Simulation summary

KGa2Bi3 [P-42_1m] / DFT (r2SCAN) / net magnetic moment μ: 0.00 Bohr magnetons per atom
Ag2RuAsO6 [P1] / DFT (r2SCAN) / net magnetic moment μ: 0.00 Bohr magnetons per atom
Gd6Tl2BN [Fm-3m] / DFT (r2SCAN) / net magnetic moment μ: 0.00 Bohr magnetons per atom
Tl2Ag3InTe4 [Pmn2_1] / r²SCAN+rVV10 / net magnetic moment μ: 0.00 Bohr magnetons per atom
SrZnSbH [P3m1] / DFT (r2SCAN) / net magnetic moment μ: 0.00 Bohr magnetons per atom
Li5OCl3 [P4/mmm] / DFT (r2SCAN) / net magnetic moment μ: 0.00 Bohr magnetons per atom
PbLu2F8 [P2_1/m] / hybrid DFT (HSE06) / net magnetic moment μ: 0.00 Bohr magnetons per atom
CoGeSe3 [P4_2/mcm] / DFT (r2SCAN) / net magnetic moment μ: 0.00 Bohr magnetons per atom
Hf3Ti3Sb2As [P-62m] / DFT (r2SCAN) (remark: the magnetic order is undecided) / net magnetic moment μ: 0.10 Bohr magnetons per atom
Li3Fe2O5 [P-1] / r²SCAN+U / net magnetic moment μ: 0.40 Bohr magnetons per atom
MnFe2IrO8 [Imm2] / DFT (r2SCAN) (remark: the magnetic order is undecided) / net magnetic moment μ: 0.15 Bohr magnetons per atom
Ni12Al [R-3] / DFT (r2SCAN) / net magnetic moment μ: 0.56 Bohr magnetons per atom